compound	symmetry	case	functional	remark	result
CaAlTaO5	C2/c	Al on Ca's site	r2SCAN with HSE06 band edges	-	photoluminescence linewidth at 300 K for recombination of a valence-band hole with the defect in charge state 0 0.75 eV
triclinic AgP15	P-1	substitutional C impurity at the P site, Wyckoff site 2i, x = 0.12, y = 0.65, z = 0.64	r2SCAN+rVV10 with HSE06 band edges	-	emission linewidth at 300 K for electron capture by the 0 charge state 0.23 eV
cubic ordered AlSb0.125As0.875	F-43m	substitutional O impurity at the Sb site	HSE	-	photoluminescence linewidth at 300 K for recombination of a valence-band hole with the defect in charge state 0 0.39 eV
hexagonal Ti3Mg2O8	P63mc	substitutional Al impurity at the Ti site	r2SCAN with HSE06 band edges	further charges may be stable	emission linewidth at 300 K for electron capture by the 0 charge state 0.78 eV
clinoenstatite (MgSiO3)	-	substitutional Li impurity at the Mg site, 4e Wyckoff site, (x, y, z) = (0.24, 0.01, 0.46)	r2SCAN with HSE06 band edges	further charges may be stable	emission linewidth at 300 K for electron capture by the 0 charge state 0.85 eV
Mg2C3	Pnnm	C vacancy, site 4g at 0.21 0.88 0	r2SCAN with HSE06 band edges	-	emission linewidth at 300 K for electron capture by the +1 charge state 0.51 eV
zinc blende GaAs	-	Ga antisite on the As site	r2SCAN with HSE06 band edges	further charges may be stable	emission linewidth at 300 K for electron capture by the 0 charge state 0.20 eV
wurtzite BeO	P63mc	Ga on Be's site	r2SCAN with HSE06 band edges	-	photoluminescence linewidth at 300 K for recombination of a valence-band hole with the defect in charge state -1 0.95 eV